DFT results

LaYSe₃ (P3m1, #156) (with the lattice vectors of LaYS₃) was studied in GW (G0W0 from PBE), where its calculated band-gap energy equals 1.96 eV.

ordered Cd₀.₅Zn₀.₅O (P-4m2, #115) (with the lattice vectors of MgZnO₂) was studied in HSE03, where its calculated band-gap energy equals 1.38 eV.